Simulation summary

| Compound | Space group | Case | Theory | Remark | Result | experiment |
|---|---|---|---|---|---|---|
| TlGa2AlAs4 | No. 121 | - | GGA-PBEsol | - | shear modulus (Hill average) 35.03 GPa; Young's modulus (Hill average) 88.59 GPa; elastic constant C11 93.46 GPa; elastic constant C12 46.54 GPa; elastic constant C13 46.99 GPa; elastic constant C33 96.11 GPa | - |
| BaSrBiVO6 | No. 146 | - | PET-OMat-S (machine-learned potential) | without LO-TO splitting | highest zone-center phonon 703 cm-1 | - |
| La6MoO12 | No. 148 | -0.75% biaxial strain in the (10-10) plane | r²SCAN | - | volume 15.9 Å³/atom | - |
| BaTa2O6 | P-31m | +3% biaxial strain in the (11-20) plane, other dimensions held | HISS | - | calculated band gap 6.65 eV | unstrained BaTa2O6 (orthorhombic): band gap = 4.1 eV |